DFT results

TaFe2MgO6 (R3); r2SCAN (remark: not the ground state); density ρ: 6.407 g/cc; average nearest-neighbor distance ⟨dNN⟩: 1.966 Å; a: 5.160 Å; cell parameter along the c axis: 13.92 Å; ⟨d⟩ from the Fe site to its 6 NNs: 2.095 Å
WTaSi (P-62m); OFR2; N(E) within ~0.2 eV of EF: 0.327 states/eV per atom
Hg2Cs2Br2I3Cl (Pm), +1.6% uniaxial deformation along [001], cell otherwise fixed; r2SCAN (remark: doubtful: the cell may not be fully relaxed); hole effective mass mh* harmonically averaged over directions: 1.878 mₑ
ordered Ta0.8Nb0.2Mo (P4/mmm), sheared by +2.25% between the [100] and [001] axes; SevenNet-l3i5 (machine-learned potential); E_strained − E_unstrained: 1.410 meV/atom; τ_shear: 1.188 GPa